Formula  Space group  Method  Remark  Mixing enthalpy with respect to I4/mcm Fe₂MnGeN and I4/mcm V₂MnGeN [meV/atom]
FeGe₂Mn₂N₂V₃  Fmm2, no. 42  r2SCAN  doubtful: it includes the strain energy of another functional's geometry  1.664